alpha-quartz SiO2 in P3221, S on O's site next to interstitial O, charge +1, spin 1/2, about C1 symmetry, nucleus: S with 1 O at 1.57 Å and 1 Si at 2.17 Å, part of the defect and with the most spin by r2SCAN on HSE06 geometries (remark: the sign means little, as η is near 1) -> C_Q(³³S) 37.2 MHz
an O vacancy in amorphous In-Mg-Zn oxide (In:Mg:Zn = 3:1:2) by HSE06 (relaxed in HSE06) (remark: a learned potential made the glass; probably too shallow; leaves out levels buried in the valence band; some of its traps are shallow in r2SCAN, and may ionise in a larger cell) -> standard deviation among sites of the filled Kohn-Sham defect level, charge state 0 0.29 eV
amorphous HfO₂ with 6.7 OH groups/nm², surface Hf atom (bonded to 6 O, and to Cl of the adsorbate; 1.4 Å below the adsorbate-free surface's top heavy atom) beside intact adsorbed NbCl5, coverage 0.84 per nm² by r2SCAN on r2SCAN+rVV10 geometries (remark: one small patch, and a learned potential made the glass; a bond of the surface opens) -> ground-state Bader charge of Hf 2.65 e, net Bader charge of the core-ionized hafnium atom, core-hole charge included 2.78 e
transition state of the gas-phase ligand exchange Sn(N(CH3)2)4 + Zn(C2H5)2 → Sn(N(CH3)2)3(C2H5) + Zn(N(CH3)2)(C2H5), singlet path by ωB97X-D3(BJ) -> Zn···N separation in the nascent bond 2.18 Å, Mayer bond order of the developing zinc–nitrogen bond 0.33
pristine (100) face of MgO, ordered monolayer of the phosphonic acid C12H27O3P (R-PO(OH)2 → RPO3H* + H*, R = dodecyl, H* on a surface anion), 3.79 molecules per nm², 1 per cell by r2SCAN+rVV10 on rev-vdW-DF2 geometries (remark: not checked against measurements) -> reaction energy per molecule relative to the uncoated surface and gas-phase molecules (negative = favorable) -3.42 eV
amorphous oxide with a metal composition of In:Ga:Zn = 1:2:1, Zn atom (bonded to 4 O; 3.77 Å from the defect) at interstitial H (charge -1; as H on metal; nearest metals In at 1.7 Å, Ga at 1.8 Å, Ga at 2.5 Å, Zn at 3.1 Å and Ga at 3.4 Å) by r2SCAN (remark: not checked against measurements; a learned potential made the glass; usually not the lowest form at this charge; includes a lasting rearrangement of the glass; without the cell's charged background, about 0.2 eV higher per unit of positive charge; with the core hole its sign may differ) -> Zn 1s binding energy shift without final-state effects, relative to the Zn average in the defect-free film 0.41 eV, ΔE_B(Zn 1s, initial state) with respect to the same site in the defect-free cell 0.01 eV
the reaction Ti(CH3)* → Ti* + CH3* on Si/Ti-terminated C54-TiSi2(131) (axes a < b < c) by rev-vdW-DF2 (remark: this method missed its lab check) -> forward barrier E_a,fwd, referenced to the adsorbed reactant 0.81 eV
antipolar orthorhombic (Pbca) ZrO₂ doped with 18.8 cat.% Tb, charge-compensated by oxygen vacancies on 4.69% of the O sites, stress-free, one quasi-random Zr26Tb6O61 cell by r2SCAN+rVV10 (remark: the antipolar phase is strongly distorted; a more distorted form of the stress-free antipolar phase is lower) -> effective coordination number of terbium 6.8, average bond distance of Tb to its bonded neighbors 2.321 Å, effective coordination number of zirconium 6.6, average bond distance of Zr to its bonded neighbors 2.144 Å, effective coordination number of oxygen 3.4, average bond distance of O to its bonded neighbors 2.166 Å
transition state of the gas-phase addition Mo((CH3)3CN)2(N(CH3)2)2 + SiH4 → MoH(SiH3NC(CH3)3)((CH3)3CN)(N(CH3)2)2, singlet path by ωB97X-D3(BJ) -> length of the breaking Si–H bond 1.60 Å, MBO(Si–H) for the breaking bond 0.59, Mo···H separation in the nascent bond 1.98 Å, Mayer bond order of the developing molybdenum–hydrogen bond 0.28, Si···N separation in the nascent bond 1.93 Å, Mayer bond order of the developing silicon–nitrogen bond 0.63
CCHCHCHC on Ir(100) by r2SCAN+rVV10//rev-vdW-DF2 (remark: the same calculation in rev-vdW-DF2 missed its lab check) -> formation energy relative to CH₄(g) and H₂(g) 4.67 eV
transition state of the gas-phase abstraction Rh(MeCp)(chd) + NH2 → Rh(cyclo[CH2CHCHCHCHCH])(MeCp) + NH3, doublet path; chd: 1,3-cyclohexadiene by ωB97X-D3(BJ) -> imaginary-mode wavenumber (magnitude) 1361 cm^-1, additional inter-reactant Rh–N bond distance 2.05 Å, MBO of the extra Rh–N bond between the two reactants 0.61, total Hirshfeld charge of the reactant 1 fragment 0.12 e, total spin population on the atoms of the first reactant 0.98
amorphous oxide with a metal composition of In:Ga:Zn = 4:2:3, O atom (bonded to 3 In and 1 Zn; 2.94 Å from the defect) at an O vacancy holding one H (charge -1; as H on metal; the missing O was bonded to 1 In, 1 Ga and 2 Zn; nearest metals Zn at 1.6 Å, Ga at 1.7 Å, Zn at 2.0 Å, In at 2.6 Å and Zn at 3.2 Å) by HSE06 on r2SCAN geometries (remark: such values missed their lab check; a learned potential made the glass; it may ionize in a larger cell; metals trap two of the electrons, and in HSE06 such forms are almost never as stable as charge +1) -> ¹⁷O quadrupolar coupling constant C_Q 2.39 MHz